Relaxed structures from a DFT study of interstitial Na at the C core of the Frank partial of vacancy type in SiC (P63mc)

They can include metastable forms and reference structures, such as a clean host or a free molecule. Learned potentials proposed many of the starting structures, and made any amorphous part.

The defect in the dipole's cell (C360NaSi360, charge +3), relaxed in r2SCAN:
721
Lattice="15.9459 -19.0004 0.0069 16.0182 19.0004 0.1043 0 0 12.3107" pbc="T T T"
C 17.713 -11.62 0.033
Si 16.001 -5.933 0.04
Si 12.594 -3.355 0.039
C 3.55 2.273 0.018
C 5.346 4.948 0.048
Si 21.258 -10.854 0.052
C 21.256 -8.976 0.051
C 19.49 -6.537 0.054
Si 21.246 -5.857 0.061
C 16.05 -4.063 0.061
C 21.264 -3.994 0.074
Si 17.816 -3.437 0.075
C 17.895 -1.566 0.107
C 12.763 -1.533 0.079
Si 11.088 -0.874 0.068
Si 16.163 -0.939 0.097
Si 21.37 -0.914 0.124
C 11.194 0.919 0.092
C 16.139 0.925 0.122
Si 9.446 1.155 0.061
Si 14.41 1.547 0.105
C 8.996 2.912 0.068
Si 5.335 3.027 0.051
C 14.291 3.405 0.093
C 19.489 3.418 0.12
Si 10.758 3.78 0.079
Si 21.246 3.981 0.123
Si 16.035 4.054 0.101
C 10.691 5.619 0.073
Si 7.099 5.783 0.057
C 21.272 5.843 0.092
C 16.007 5.927 0.089
Si 12.464 6.385 0.078
Si 17.769 6.564 0.091
C 7.122 7.677 0.054
C 12.47 8.257 0.071
Si 10.662 8.69 0.064
Si 19.545 1.548 0.177
C 21.278 0.915 0.27
C 7.532 -0.223 0.764
C 25.26 0.46 1.346
C 16.756 -16.742 1.53
C 13.226 -14.041 1.52
Si 15.021 -13.485 1.541
C 9.732 -11.117 1.517
Si 13.288 -10.834 1.539
C 13.276 -8.941 1.545
C 7.955 -8.42 1.498
Si 11.532 -8.177 1.526
C 11.543 -6.291 1.526
C 6.18 -5.723 1.497
Si 8.027 -5.403 1.457
C 8.025 -3.447 1.451
Si 9.88 -3.062 1.53
C 2.631 -2.894 1.492
Si 4.438 -2.285 1.492
Si 24.235 -1.104 1.529
C 4.412 -0.325 1.546
C 8.895 0.004 1.466
Si 0.738 0.336 1.502
Si 27.178 0.527 1.494
Si 2.622 2.91 1.55
C 18.598 -14.174 1.567
Si 20.374 -13.455 1.587
C 15.041 -11.569 1.553
C 20.391 -11.547 1.59
Si 18.598 -10.972 1.576
C 18.6 -9.08 1.579
C 23.929 -8.737 1.595
Si 16.835 -8.451 1.569
Si 22.123 -8.29 1.593
C 16.856 -6.565 1.579
C 22.126 -6.427 1.598
Si 13.368 -5.851 1.557
Si 18.623 -5.932 1.594
Si 23.873 -5.704 1.592
C 18.661 -4.061 1.611
C 13.423 -4 1.579
C 23.853 -3.886 1.587
Si 15.214 -3.426 1.6
Si 20.411 -3.401 1.619
Si 25.505 -2.975 1.587
C 29.111 -2.935 1.577
C 15.31 -1.562 1.634
C 10.014 -1.194 1.575
Si 13.596 -0.925 1.628
C 30.868 -0.305 1.582
C 6.274 2.441 1.591
C 27.358 2.515 1.578
Si 29.174 3.024 1.604
C 11.678 3.32 1.631
Si 8.02 3.354 1.606
C 16.893 3.435 1.644
Si 23.873 3.789 1.57
Si 13.419 3.993 1.632
C 8.015 5.241 1.599
C 23.929 5.636 1.586
C 13.37 5.841 1.621
C 18.636 5.927 1.634
Si 25.751 5.984 1.606
Si 9.774 6.114 1.609
Si 15.127 6.536 1.626
Si 20.412 6.493 1.628
C 9.796 7.989 1.603
Si 7.981 8.392 1.595
C 15.124 8.422 1.615
C 20.415 8.378 1.614
Si 23.996 8.683 1.605
Si 13.331 8.944 1.61
Si 18.651 9.059 1.614
C 13.323 10.842 1.598
C 18.639 10.963 1.603
Si 11.514 11.302 1.592
Si 22.207 11.343 1.609
Si 16.853 11.628 1.602
C 11.502 13.215 1.584
C 16.842 13.556 1.593
Si 13.218 14.088 1.583
Si 18.623 14.174 1.591
Si 14.962 16.757 1.581
C 20.505 -1.543 1.656
Si 18.751 -0.938 1.652
C 13.598 0.917 1.657
C 18.703 0.926 1.704
Si 11.877 1.512 1.657
Si 16.97 1.56 1.667
C 22.087 3.355 1.668
Si 18.641 4.05 1.654
Si 6.103 0.523 1.846
Si 22.169 1.51 1.849
Si 24.476 1.269 2.829
C 14.026 -16.692 3.04
Si 8.874 -7.93 3.042
C 8.871 -6.035 3.027
Si 5.252 -5.129 3.045
Si 7.055 -3.425 3.017
C 5.309 -3.03 3.032
Na 7.979 -1.285 2.989
C 1.66 -0.317 3.046
Si 15.849 -16.088 3.067
C 15.901 -14.166 3.081
Si 17.694 -13.535 3.103
Si 12.377 -13.309 3.059
C 17.713 -11.622 3.111
C 12.386 -11.396 3.074
Si 15.94 -10.965 3.097
Si 21.259 -10.857 3.132
Si 10.644 -10.601 3.06
C 15.942 -9.073 3.103
C 21.257 -8.978 3.129
C 10.618 -8.711 3.062
Si 14.19 -8.377 3.089
Si 19.477 -8.421 3.122
Si 24.803 -8.032 3.134
C 14.213 -6.5 3.097
C 19.49 -6.538 3.132
C 24.807 -6.164 3.13
Si 16.001 -5.934 3.118
Si 21.246 -5.857 3.139
Si 10.701 -5.623 3.062
Si 26.527 -5.266 3.13
C 16.051 -4.064 3.138
C 10.74 -3.745 3.072
Si 12.59 -3.359 3.115
Si 23.001 -3.313 3.124
C 26.5 -3.339 3.125
Si 28.157 -2.334 3.11
C 23.165 -1.417 3.098
C 28.053 -0.273 3.06
Si 3.456 0.327 3.081
Si 29.939 0.356 3.113
C 3.549 2.267 3.091
C 8.961 2.88 3.149
Si 5.336 3.037 3.133
C 24.691 3.087 3.091
Si 26.536 3.315 3.122
C 5.348 4.947 3.126
C 26.597 5.237 3.144
Si 7.104 5.778 3.14
Si 23.071 6.308 3.135
C 7.123 7.672 3.134
C 23.075 8.184 3.144
C 12.468 8.254 3.149
Si 10.661 8.688 3.143
C 10.667 10.566 3.132
C 21.301 10.818 3.149
C 15.977 10.98 3.144
Si 19.517 11.537 3.148
Si 14.174 11.552 3.137
C 14.151 13.493 3.125
C 19.488 13.472 3.14
Si 15.924 14.187 3.132
C 15.9 16.116 3.124
Si 17.707 16.757 3.138
C 21.264 -3.994 3.152
Si 17.816 -3.438 3.153
C 17.894 -1.566 3.184
C 12.714 -1.528 3.154
Si 11.018 -0.893 3.159
Si 16.162 -0.938 3.176
Si 21.37 -0.913 3.202
C 11.013 0.895 3.176
C 16.14 0.926 3.203
Si 9.204 1.054 3.167
Si 14.413 1.547 3.191
C 14.293 3.405 3.173
C 19.489 3.418 3.198
Si 10.733 3.761 3.161
Si 21.246 3.98 3.202
Si 16.035 4.055 3.18
C 10.68 5.609 3.151
C 21.271 5.842 3.171
C 16.007 5.927 3.168
Si 12.458 6.379 3.157
Si 17.769 6.564 3.171
C 17.768 8.458 3.159
Si 21.317 8.919 3.154
Si 15.99 9.074 3.154
C 21.279 0.915 3.348
Si 19.545 1.548 3.256
Si 6.144 0.411 4.414
C 25.261 0.46 4.423
C 8.049 -3.522 4.529
C 16.76 -16.743 4.609
C 18.6 -14.178 4.645
C 13.226 -14.042 4.598
Si 15.021 -13.485 4.618
C 15.041 -11.57 4.631
C 9.733 -11.118 4.596
Si 13.289 -10.835 4.617
C 13.277 -8.943 4.623
Si 16.835 -8.452 4.647
C 7.954 -8.427 4.582
Si 11.534 -8.181 4.606
C 11.546 -6.296 4.606
Si 13.368 -5.852 4.635
C 6.178 -5.732 4.582
Si 8.028 -5.409 4.597
Si 9.877 -3.108 4.624
C 2.625 -2.899 4.569
Si 4.435 -2.29 4.599
Si 24.236 -1.104 4.606
C 4.397 -0.337 4.603
Si 0.749 0.335 4.589
Si 27.179 0.527 4.571
Si 2.628 2.905 4.631
Si 23.873 3.789 4.649
Si 20.378 -13.465 4.672
C 20.392 -11.554 4.669
Si 18.599 -10.974 4.654
C 18.601 -9.082 4.657
C 23.929 -8.738 4.672
Si 22.124 -8.291 4.67
C 16.855 -6.566 4.657
C 22.126 -6.428 4.676
Si 18.623 -5.932 4.671
Si 23.874 -5.704 4.669
C 18.66 -4.061 4.689
C 13.424 -4.001 4.653
C 23.853 -3.886 4.665
Si 15.211 -3.426 4.676
Si 20.411 -3.401 4.697
Si 25.505 -2.975 4.664
C 29.111 -2.935 4.655
C 15.3 -1.56 4.703
C 20.505 -1.543 4.733
C 9.994 -1.252 4.711
Si 13.582 -0.927 4.698
Si 18.75 -0.938 4.729
C 30.874 -0.305 4.663
C 13.562 0.915 4.713
Si 11.825 1.497 4.716
Si 16.972 1.56 4.744
C 6.284 2.384 4.66
C 27.358 2.515 4.656
Si 29.174 3.024 4.682
Si 8.009 3.326 4.691
C 11.666 3.309 4.699
C 16.894 3.435 4.722
C 22.088 3.355 4.746
Si 13.409 3.987 4.706
Si 18.641 4.05 4.732
C 8.016 5.225 4.682
C 23.929 5.636 4.665
C 13.365 5.836 4.698
C 18.637 5.926 4.713
Si 25.751 5.984 4.685
Si 9.77 6.107 4.689
Si 15.124 6.534 4.703
Si 20.412 6.493 4.709
C 9.796 7.984 4.682
Si 7.982 8.389 4.673
C 15.123 8.42 4.694
C 20.415 8.378 4.698
Si 23.995 8.681 4.688
Si 13.329 8.942 4.688
Si 18.652 9.061 4.7
C 13.323 10.841 4.677
C 18.64 10.964 4.694
Si 11.514 11.301 4.671
Si 22.205 11.345 4.693
Si 16.853 11.628 4.684
C 11.502 13.214 4.663
C 16.841 13.554 4.675
Si 13.218 14.088 4.662
Si 18.624 14.173 4.691
Si 14.962 16.757 4.661
C 18.704 0.926 4.782
C 8.779 -0.198 4.858
Si 22.171 1.51 4.927
C 7.418 -0.735 5.176
Si 7.208 -2.502 5.943
Si 24.477 1.269 5.906
C 14.027 -16.692 6.117
Si 15.85 -16.088 6.143
Si 12.377 -13.308 6.137
Si 10.644 -10.599 6.139
C 10.619 -8.709 6.142
Si 8.872 -7.926 6.13
C 8.88 -6.044 6.123
Si 5.323 -4.951 6.122
C 5.369 -2.982 6.095
C 1.694 -0.313 6.13
C 28.052 -0.273 6.137
C 15.901 -14.166 6.158
Si 17.694 -13.536 6.179
C 17.712 -11.623 6.188
C 12.386 -11.396 6.152
Si 15.939 -10.965 6.174
Si 21.26 -10.857 6.207
C 15.942 -9.072 6.181
C 21.257 -8.978 6.206
Si 14.19 -8.376 6.168
Si 19.478 -8.421 6.2
Si 24.803 -8.032 6.211
C 14.212 -6.498 6.176
C 19.49 -6.538 6.209
C 24.807 -6.165 6.208
Si 15.999 -5.933 6.196
Si 21.246 -5.857 6.216
Si 10.703 -5.629 6.15
Si 26.527 -5.266 6.207
C 16.048 -4.063 6.215
C 21.264 -3.994 6.229
C 10.751 -3.765 6.159
Si 12.592 -3.365 6.193
Si 17.814 -3.437 6.23
Si 23.001 -3.313 6.202
C 26.5 -3.338 6.202
Si 28.157 -2.334 6.188
C 12.737 -1.538 6.234
C 23.166 -1.417 6.175
Si 11.044 -0.907 6.237
Si 16.156 -0.939 6.249
Si 3.524 0.338 6.162
Si 29.938 0.356 6.19
C 3.559 2.264 6.171
C 8.961 2.848 6.236
Si 5.356 2.974 6.203
C 24.692 3.087 6.169
Si 26.537 3.315 6.201
C 14.289 3.403 6.245
Si 10.727 3.748 6.237
C 5.356 4.917 6.201
C 26.597 5.237 6.223
C 10.679 5.6 6.229
Si 7.102 5.769 6.216
C 21.272 5.843 6.25
C 16.006 5.926 6.245
Si 23.071 6.31 6.215
Si 12.455 6.375 6.234
Si 17.768 6.564 6.249
C 7.123 7.668 6.211
C 23.075 8.185 6.226
C 12.467 8.251 6.227
C 17.766 8.458 6.239
Si 10.66 8.687 6.22
Si 21.32 8.929 6.236
Si 15.99 9.075 6.233
C 10.667 10.565 6.21
C 21.305 10.827 6.233
C 15.977 10.98 6.223
Si 14.175 11.552 6.215
Si 19.541 11.577 6.227
C 14.152 13.494 6.204
C 19.542 13.51 6.216
Si 15.926 14.19 6.212
C 15.902 16.12 6.203
Si 17.714 16.762 6.217
C 17.89 -1.565 6.259
Si 21.371 -0.913 6.279
C 11.052 0.887 6.258
C 16.129 0.926 6.272
Si 9.251 1.013 6.321
Si 14.395 1.545 6.255
Si 19.548 1.548 6.332
C 19.491 3.418 6.275
Si 21.247 3.981 6.28
Si 16.032 4.053 6.255
C 21.281 0.915 6.425
C 8.061 -3.411 7.512
C 25.26 0.46 7.501
C 6.185 -5.687 7.649
Si 8.005 -5.286 7.614
C 2.639 -2.886 7.645
Si 4.461 -2.27 7.645
Si 27.179 0.527 7.649
C 16.76 -16.742 7.684
C 18.6 -14.176 7.72
C 13.226 -14.041 7.676
Si 15.021 -13.485 7.696
Si 20.377 -13.463 7.734
C 15.041 -11.569 7.709
C 20.392 -11.552 7.74
C 9.731 -11.114 7.675
Si 18.599 -10.974 7.73
Si 13.288 -10.833 7.695
C 18.601 -9.082 7.734
C 13.276 -8.941 7.702
C 23.929 -8.738 7.749
Si 16.835 -8.452 7.724
C 7.949 -8.416 7.664
Si 22.124 -8.291 7.747
Si 11.532 -8.176 7.687
C 16.855 -6.565 7.734
C 11.546 -6.292 7.694
Si 13.366 -5.851 7.716
Si 18.622 -5.932 7.748
Si 23.873 -5.704 7.747
C 13.423 -4 7.737
C 23.852 -3.886 7.742
Si 9.873 -3.069 7.687
Si 25.505 -2.975 7.742
C 29.111 -2.934 7.733
Si 24.235 -1.104 7.684
C 4.434 -0.318 7.719
C 30.873 -0.304 7.737
Si 0.748 0.336 7.656
C 27.358 2.516 7.733
Si 2.629 2.907 7.703
Si 23.873 3.79 7.727
C 23.929 5.636 7.743
Si 7.982 8.39 7.748
Si 11.514 11.301 7.748
C 11.502 13.215 7.74
Si 13.218 14.089 7.739
Si 14.963 16.758 7.738
C 22.126 -6.427 7.753
C 18.66 -4.061 7.765
Si 15.211 -3.425 7.756
Si 20.411 -3.401 7.774
C 15.307 -1.561 7.784
C 20.505 -1.543 7.809
C 10.052 -1.233 7.786
Si 13.59 -0.928 7.778
Si 18.75 -0.938 7.804
C 8.85 -0.197 7.838
C 13.577 0.915 7.794
Si 11.843 1.498 7.792
Si 16.972 1.56 7.814
C 6.295 2.399 7.76
Si 29.175 3.025 7.759
Si 8.017 3.332 7.77
C 11.671 3.309 7.774
C 16.895 3.435 7.796
C 22.088 3.355 7.824
Si 13.411 3.988 7.781
Si 18.642 4.05 7.808
C 8.017 5.228 7.758
C 13.366 5.836 7.775
C 18.637 5.927 7.79
Si 25.75 5.987 7.763
Si 9.771 6.106 7.765
Si 15.124 6.534 7.781
Si 20.412 6.496 7.787
C 9.796 7.984 7.759
C 15.122 8.42 7.772
C 20.415 8.382 7.776
Si 23.994 8.691 7.768
Si 13.329 8.942 7.765
Si 18.655 9.071 7.774
C 13.322 10.84 7.754
C 18.647 10.977 7.766
Si 22.21 11.391 7.766
Si 16.86 11.634 7.76
C 16.852 13.56 7.75
Si 18.644 14.183 7.755
C 18.704 0.926 7.854
C 7.512 -0.718 8.05
Si 22.17 1.51 8.006
Si 6.12 0.493 8.17
Si 7.233 -2.538 8.935
Si 24.476 1.27 8.984
C 14.027 -16.691 9.194
Si 15.85 -16.088 9.22
C 15.902 -14.165 9.236
Si 12.376 -13.306 9.214
C 12.384 -11.392 9.23
Si 10.64 -10.591 9.216
C 10.61 -8.696 9.22
Si 14.191 -8.376 9.245
Si 8.862 -7.886 9.197
C 8.856 -5.976 9.176
Si 10.692 -5.601 9.226
Si 5.331 -4.942 9.181
C 10.739 -3.733 9.246
C 5.387 -2.961 9.162
C 1.664 -0.313 9.205
C 28.053 -0.273 9.214
Si 3.461 0.332 9.238
C 24.692 3.087 9.247
Si 17.694 -13.535 9.256
C 17.713 -11.621 9.265
Si 15.94 -10.965 9.252
Si 21.258 -10.856 9.283
C 15.942 -9.072 9.258
C 21.256 -8.977 9.283
Si 19.477 -8.42 9.277
Si 24.803 -8.032 9.288
C 14.214 -6.499 9.255
C 19.49 -6.537 9.287
C 24.807 -6.164 9.285
Si 16.001 -5.933 9.273
Si 21.245 -5.857 9.293
Si 26.526 -5.265 9.285
C 16.05 -4.064 9.293
C 21.263 -3.994 9.307
Si 12.587 -3.355 9.275
Si 17.816 -3.438 9.308
Si 23.001 -3.312 9.279
C 26.5 -3.338 9.28
Si 28.157 -2.333 9.265
C 17.897 -1.567 9.336
C 12.744 -1.529 9.32
C 23.165 -1.417 9.252
Si 11.054 -0.887 9.317
Si 16.166 -0.939 9.325
Si 29.94 0.357 9.267
C 11.055 0.904 9.338
C 16.147 0.925 9.345
Si 14.422 1.547 9.324
C 3.552 2.273 9.251
C 8.964 2.851 9.308
Si 5.339 3.049 9.279
Si 26.537 3.316 9.278
C 14.296 3.405 9.32
Si 10.734 3.749 9.311
Si 16.037 4.055 9.331
C 5.347 4.955 9.276
C 26.597 5.238 9.3
C 10.68 5.602 9.306
Si 7.103 5.783 9.289
C 21.271 5.843 9.327
C 16.009 5.928 9.321
Si 23.07 6.311 9.292
Si 12.458 6.377 9.311
Si 17.769 6.567 9.325
C 7.123 7.676 9.287
C 23.073 8.187 9.302
C 12.468 8.252 9.305
C 17.768 8.462 9.313
Si 10.661 8.688 9.296
Si 21.321 8.939 9.309
Si 15.991 9.077 9.308
C 10.667 10.566 9.287
C 21.31 10.839 9.305
C 15.979 10.983 9.298
Si 14.176 11.553 9.291
Si 19.545 11.585 9.301
C 14.154 13.495 9.28
C 19.548 13.519 9.294
Si 15.93 14.19 9.285
C 15.904 16.119 9.28
Si 17.716 16.761 9.288
Si 21.369 -0.914 9.356
Si 9.24 1.007 9.377
Si 19.544 1.548 9.409
C 19.489 3.418 9.352
Si 21.246 3.981 9.357
C 21.278 0.915 9.503
C 8.028 -3.296 10.642
Si 6.086 0.538 10.587
C 25.26 0.46 10.578
C 7.95 -8.41 10.732
C 6.186 -5.677 10.729
Si 7.997 -5.265 10.688
C 2.643 -2.888 10.721
Si 4.459 -2.269 10.709
Si 0.742 0.337 10.741
Si 27.178 0.527 10.726
C 16.757 -16.741 10.763
C 18.599 -14.173 10.799
C 13.226 -14.04 10.753
Si 15.021 -13.484 10.773
Si 20.374 -13.454 10.821
C 15.041 -11.568 10.786
C 20.391 -11.546 10.821
C 9.73 -11.113 10.751
Si 18.598 -10.971 10.808
Si 13.287 -10.832 10.772
C 18.6 -9.08 10.812
C 13.275 -8.94 10.778
C 23.929 -8.736 10.827
Si 16.835 -8.451 10.802
Si 22.123 -8.29 10.825
Si 11.532 -8.172 10.759
C 16.856 -6.565 10.812
C 22.126 -6.427 10.831
C 11.544 -6.288 10.762
Si 18.623 -5.931 10.826
Si 13.367 -5.85 10.79
Si 23.873 -5.704 10.824
C 18.66 -4.061 10.844
C 13.424 -3.999 10.813
C 23.852 -3.886 10.82
Si 15.214 -3.426 10.833
Si 9.869 -3.017 10.773
Si 25.505 -2.975 10.82
C 29.112 -2.934 10.81
Si 24.235 -1.104 10.762
C 4.392 -0.322 10.794
C 30.87 -0.304 10.817
Si 11.9 1.515 10.846
C 6.273 2.46 10.838
C 27.358 2.516 10.811
Si 2.624 2.911 10.785
Si 29.174 3.025 10.836
C 11.685 3.322 10.849
Si 8.02 3.355 10.835
Si 23.873 3.789 10.804
C 8.016 5.242 10.832
C 23.929 5.636 10.819
Si 25.75 5.987 10.839
Si 9.774 6.113 10.84
C 9.796 7.988 10.836
Si 7.981 8.393 10.826
C 15.124 8.422 10.848
C 20.415 8.383 10.849
Si 23.994 8.693 10.839
Si 13.331 8.944 10.841
Si 18.654 9.07 10.848
C 13.323 10.842 10.83
C 18.646 10.976 10.839
Si 11.514 11.302 10.825
Si 22.212 11.39 10.837
Si 16.859 11.633 10.835
C 11.502 13.215 10.817
C 16.852 13.56 10.827
Si 13.219 14.089 10.815
Si 18.641 14.181 10.825
Si 14.964 16.758 10.814
Si 20.411 -3.401 10.852
C 15.32 -1.563 10.861
C 20.505 -1.543 10.888
C 10.036 -1.178 10.877
Si 13.609 -0.925 10.851
Si 18.75 -0.938 10.884
C 13.616 0.917 10.857
C 18.703 0.925 10.935
Si 16.971 1.559 10.896
C 16.893 3.435 10.875
C 22.088 3.355 10.901
Si 13.422 3.995 10.857
Si 18.641 4.05 10.886
C 13.372 5.842 10.852
C 18.637 5.927 10.867
Si 15.128 6.537 10.857
Si 20.412 6.496 10.862
C 8.889 -0.029 10.969
Si 22.169 1.51 11.082
C 7.531 -0.246 11.651
Si 24.476 1.269 12.062
C 8.867 -5.999 12.232
Si 7.17 -2.766 12.206
C 14.025 -16.691 12.272
Si 15.848 -16.087 12.298
C 15.901 -14.165 12.314
Si 17.693 -13.534 12.335
Si 12.376 -13.307 12.292
C 12.385 -11.393 12.307
Si 15.939 -10.964 12.329
Si 10.642 -10.595 12.291
C 15.942 -9.072 12.336
C 10.613 -8.701 12.294
Si 14.19 -8.376 12.322
Si 8.869 -7.908 12.262
C 14.213 -6.498 12.331
Si 10.702 -5.608 12.292
Si 5.307 -4.993 12.259
C 10.733 -3.734 12.311
C 5.347 -2.993 12.263
Si 28.156 -2.334 12.342
C 23.165 -1.417 12.33
C 1.676 -0.31 12.285
C 28.051 -0.273 12.292
Si 3.492 0.34 12.318
Si 29.936 0.357 12.345
C 24.692 3.087 12.324
Si 19.477 -8.42 12.355
Si 24.803 -8.031 12.366
C 24.807 -6.164 12.363
Si 26.526 -5.266 12.362
Si 23.001 -3.312 12.357
C 26.499 -3.338 12.357
Si 26.537 3.315 12.355
C 26.597 5.238 12.377
Si 23.071 6.31 12.367
C 23.075 8.187 12.376
C 17.767 8.459 12.388
Si 21.32 8.93 12.383
Si 15.991 9.076 12.385
C 10.667 10.567 12.365
C 21.306 10.834 12.376
C 15.977 10.982 12.374
Si 14.175 11.553 12.368
Si 19.536 11.569 12.378
C 14.152 13.494 12.357
C 19.532 13.504 12.374
Si 15.926 14.19 12.36
C 15.905 16.12 12.356
Si 17.716 16.765 12.365
